Compound	Symmetry	System	Method	Result
trigonal La2Y2Lu2O9	P3m1	neutral antisite Lu on the La sublattice (Lu_La) (site 2 of 2), 45-atom host supercell, chemical potentials taken from the elemental phases	MACE-MPA-0 (machine-learned potential)	formation energy -0.68 eV
rhombohedral In8P3NAs4	R3m	-	PET-OMAD-S (machine-learned potential)	elastic constant C44 23.49 GPa; highest zone-centre vibration of the computed cell 405.8 cm⁻¹; energy of mixing from In2PAs and In2NAs in the R3m structure 11.23 meV/atom; Poisson's ratio (Hill average) 0.306; Vickers hardness (empirical estimate) 4.091 GPa; longitudinal speed of sound in a polycrystal 4.227 km/s
Mn2Pt3Ni3	P4mm	neutral Ni-on-Pt antisite (next to 4 Mn, 4 Ni and 4 Pt), 32-atom cell, from the pure elements	MACE-MPA-0 (machine-learned potential)	formation energy 0.55 eV
tetragonal ZrTiH2	P-4m2	neutral vacant Zr site (Va_Zr), 32-atom host supercell, chemical potentials taken from the elemental phases	PET-OMAD-S (machine-learned potential)	formation energy 2.60 eV